First-principles data

When tetragonal Ta$_{2}$Mo (space group I4/mmm) is calculated with derived from our DFT code (r2SCAN), and from the RPA on the lowest face (on RPBE's orbitals, with r2SCAN's relaxation), the ratio of shear modulus times atomic spacing to surface energy by the RPA is 5.0.
We ran derived from our DFT code (r2SCAN), and from the RPA on the lowest face (on RPBE's orbitals, with r2SCAN's relaxation) on cubic CaIn (space group Pm$\bar{3}$m) and found that its ratio of shear modulus times atomic spacing to surface energy by the RPA is 8.44.
We ran derived from our DFT code (r2SCAN), and from the RPA on the lowest face (on RPBE's orbitals, with r2SCAN's relaxation) on CrB-type VB (space group Cmcm) and found that its ratio of shear modulus times atomic spacing to surface energy by the RPA is 14.1.
We ran derived from our DFT code (r2SCAN), and from the RPA on the lowest face (on RPBE's orbitals, with r2SCAN's relaxation) on orthorhombic HoMgNi (space group Cmcm) and found that its ratio of shear modulus times atomic spacing to surface energy by the RPA is 9.94.
We ran derived from our DFT code (r2SCAN), and from the RPA on the lowest face (on RPBE's orbitals, with r2SCAN's relaxation) on cubic HoIn (space group Pm$\bar{3}$m) and found that its ratio of shear modulus times atomic spacing to surface energy by the RPA is 6.08.
When tetragonal NaLaPb$_{2}$ (space group P4/mmm) is calculated with derived from our DFT code (r2SCAN), and from the RPA on the lowest face (on RPBE's orbitals, with r2SCAN's relaxation), the ratio of shear modulus times atomic spacing to surface energy by the RPA is 10.8.
When Cu3Au-type Mg$_{3}$In is calculated with derived from VASP (r2SCAN), and from the RPA on the lowest face (on RPBE's orbitals, with r2SCAN's relaxation), the ratio of shear modulus times atomic spacing to surface energy by the RPA is 10.9.
When γ-TiCu is calculated with derived from our DFT code (r2SCAN), and from the RPA on the lowest face (on RPBE's orbitals, with r2SCAN's relaxation), the ratio of shear modulus times atomic spacing to surface energy by the RPA is 7.68.